Simulation summary

Formula, Symmetry, System, Theory, E_vac − EF [eV]
Sc2 Si3 (100), #43, film thickness 9.0 Å, LDA, 3.8
Al3 N4 Ti1 (100), #139, film thickness 4.1 Å, HSE03, 2.1
Nb1 Ni2, -, "(001)-oriented film, ~11 Å thick, indexed on the ordered crystal's axes, outermost Nb replaced by W", HSE06, 5.0
Ba3SrPt3, R-3, "(11-20) surface, 9.3 Å film", PBEsol, 2.5
Cu4 Pt5 W1 (110), #123, film thickness 5.9 Å, HSE06, 5.1
Pt2Te, P63/mmc, "(0001) surface, 4.3 Å film", PBEsol, 5.1
Au2 Ti1 Zn2 (001), #63, film thickness 4.3 Å, PBEsol, 4.6
As1 La1 Ni1 Rh1 Sn1 (101), #129, film thickness 11.9 Å, HSE06, 3.2